Computed values

formula & theory & remark & energy change of the surface reaction, each species adsorbed on its own [eV] \\
\hline
CCHCHC(C)CCHO* fragmentation step giving CCHCHC(C)C* + HCO* on an Ru(0001) slab & r2SCAN+rVV10//rev-vdW-DF2 & not checked against measurements & 0.09 \\